First-principles data

Compound  Case  Theory  Remark  C_Q(¹⁷O) [MHz]
amorphous InGaZnO4 of low density (5.53 g/cm³)  O atom (bonded to 2 In, 1 Ga and 1 Zn at 1.84 to 2.32 Å), defect-free, quenched sample 2  LAK on r²SCAN geometries  such values missed their lab check; a learned potential made the glass  3.67